DFT results

Compound, System, Theory, Remark, Reaction energy with each species adsorbed separately [eV]
the reaction Ir(cod)(Cp)* + O* → Ir(cyclo[CCHCHCHCH])(cod)* + OH* on Ir(211), "cod: 1,5-cyclooctadiene", rev-vdW-DF2, "this method puts whole depositions too far uphill; an adsorbate's ring lies on the surface, and has nearly left its metal", -1.19